Computed values

Compound	Symmetry	Case	Functional	Remark	Result	observed
Au3Ag2	I4/mmm	-	EAM (force field)	-	B_0 139 GPa	-
SiC	-	ultrathin sheet	hybrid DFT (HSE06)	-	ionization potential (IP) 5.5 eV	-
GaAl4As4Sb	I-4m2	(100) surface, 4.1 Å film	SCAN+rVV10	doubtful: it includes the strain energy of another functional's geometry	surface energy σ 0.7 J m⁻²	-
SrRuGa	P4/nmm	(101) surface, 3.8 Å film	HSEsol	-	WF 3.0 eV	-
CsHgBrI2(010) slab	P2_1/m	6.7 Å film	PET-OMAD-S (machine-learned potential)	-	surface energy σ 0.0 J m⁻²	-
PoGa2Se4(100) slab	I4/m	11.3 Å film	TASK	-	computed electronic band gap 1.8 eV	-
LiInW2O8	C2/c	Na substituting for Li, 1 in 4	DFT (r2SCAN)	-	lattice parameter a 9.677 Å; b lattice parameter 11.71 Å; length of lattice vector c 4.971 Å; ⟨d_NN⟩ (dopant site, 4-fold coordination) 2.229 Å; ΔV/V (per-atom volumes) 1.734 %	-
chalcopyrite AgInS2	-	Tl_In defect, 1 in 8	HISS	-	computed largest E_g near the Fermi energy 1.718 eV; computed HOMO-LUMO energy gap ΔE_HL 1.718 eV	undoped AgInS2 (chalcopyrite, I-42d): band gap 1.9 eV (298 K, low-temperature form)
Ta2TiCr3P3	Amm2	-	DFT (r2SCAN)	-	E_form -0.8 eV atom⁻¹	-
MgPtPdAl	F-43m	(110) surface, 8.7 Å film	r2SCAN+SOC	-	DOS within ~0.2 eV of E_F 0.351 states/eV per atom	-
InAuSb2(11-20) slab	P3m1	4.3 Å film	DFT (PBEsol)	-	surface energy σ 0.4 J m⁻²	-
HfZrBi	I4mm	-	DFT (PBEsol)	without LO-TO splitting	highest-frequency Γ mode without LO–TO splitting 168 1/cm	-
V6Ga2C(101) slab	I4/mmm	17.6 Å film	DFT (r2SCAN)	-	computed electronic band gap 0.0 eV	-
Ti2InAl	P4/mmm	-	DFT (LDA)	-	DOS within ~0.4 eV of E_F 0.848 states/eV per atom	-
KIrF6	-	(11-20) film, about 8 Å thick (on the ordered crystal's own axes)	hybrid DFT (HSE06)	-	magnetic moment 0.2 Bohr magnetons per atom	-
YIn3Ir4O14	R-3m	-	SevenNet-l3i5 (machine-learned potential)	-	atomic volume 12 Å3/atom	-
roquesite (CuInS2)	-	Fe_In defect, 1 in 8	hybrid DFT (HSE06)	doubtful: it includes the strain energy of another functional's geometry	substitution energy 0.4 eV	-
Ca2N2S	C2/c	-	hybrid DFT (HSE06)	doubtful	computed lowest direct band-gap energy E_dir 0.722 eV	-
BaMg2P2O8	P-3	-	DFT (PBEsol)	-	atomic volume 15 Å3/atom	-
beta-Si3N4	P6_3/m	-	DD-r2SCANH	-	computed largest E_g near the Fermi energy 6.863 eV; computed HOMO-LUMO energy gap ΔE_HL 6.863 eV	Si3N4 (amorphous): band gap 5.0 eV (approximate value)
HfAgZn(11-20) slab	P-6m2	6.8 Å film	DFT (PBEsol)	-	average nearest-neighbor distance 2.730 Å; film thickness measured between the outermost atomic centers 4.741 Å; separation of the closest pair of atoms 2.650 Å	-
Hf2Ru	I4/mmm	-	MACE-MPA-0 (machine-learned potential)	-	atomic volume 19 Å3/atom	-
Li2HfBr6	P-31m	ultrathin sheet, 1 layer	DFT (LDA)	doubtful: it includes the strain energy of another functional's geometry	E_form -1.8 eV atom⁻¹	-
ZrCo4Ge6(001) slab	I-42m	4.3 Å film	r2SCAN+rVV10	-	DOS within ~0.2 eV of E_F 0.608 states/eV per atom	-
MgAlNO	Pca2_1	Ga_Al defect, 6.25% Ga	hybrid DFT (HSE06)	-	computed largest E_g near the Fermi energy 4.280 eV; computed HOMO-LUMO energy gap ΔE_HL 4.280 eV	-
ScCoBN	P4/nmm	neutral V_N defect, 32-atom cell, from the pure elements	DFT (LDA)	doubtful: it includes the strain energy of another functional's geometry	ΔE_f 3.9 eV	-
CaPt4Si2	P42/mnm	neutral Pt-on-Si antisite, 28-atom cell, from the pure elements	AM05	doubtful: it includes the strain energy of another functional's geometry	ΔE_f 2.1 eV	-
Y6Zn5Al(010) slab	Cmmm	22.5 Å film	optPBE-vdW	-	WF 3.7 eV	-
CdSnAsSb	R3m	In substituting for Cd, 1 in 7	SevenNet-l3i5 (machine-learned potential)	-	substitution energy -0.1 eV	-
HgCd3S4	Amm2	-	DFT (r2SCAN)	-	atomic volume 26 Å3/atom	-
ScNi2	Fd-3m	Zn substituting for Ni, 6.25% Zn	DFT (PBEsol)	-	DOS within ~0.4 eV of E_F 0.753 states/eV per atom	-
SrRhNiGa2	I-4m2	Pt_Rh defect, 1 in 5	hybrid DFT (HSE06)	-	DOS within ~0.4 eV of E_F 0.332 states/eV per atom	-